ωB97X-D3(BJ) run on vapor-phase reaction of (acetylacetonato)(1,5-cyclooctadiene)rhodium with H2 yielding RhH2(acac)(cod), acac: acetylacetonate, cod: 1,5-cyclooctadiene (remark: a species has a lower, rearranged form) finished: reaction entropy at 298 K and 1 bar = -109.7 J/(mol K), zero-point contribution to the reaction enthalpy = 20.0 kJ/mol
ωB97X-D3(BJ) run on ligand-exchange pathway from ZrF4 + BH3 to ZrHF3 + BH2F in the gas phase finished: reaction entropy at 298 K and 1 bar = 24.5 J/(mol K), zero-point contribution to the reaction enthalpy = 0.8 kJ/mol
ωB97X-D3(BJ) run on the gas-phase protolysis Ru(EtCp)(dmpd) + CH3OH → Ru(CH3O)(dmpd) + EtCpH, EtCpH: 1-ethylcyclopentadiene, dmpd: 2,4-dimethylpentadienyl finished: reaction entropy at 298 K and 1 bar = 39.9 J/(mol K), zero-point contribution to the reaction enthalpy = -4.1 kJ/mol
ωB97X-D3(BJ) run on homogeneous gas reaction in which Co(CO)2(NO) oxidatively adds HCl to afford CoHCl(CO)2(NO) (remark: spin-contaminated; the path may end in a higher isomer of the product) finished: reaction entropy at 298 K and 1 bar = -145.7 J/(mol K), zero-point contribution to the reaction enthalpy = 8.7 kJ/mol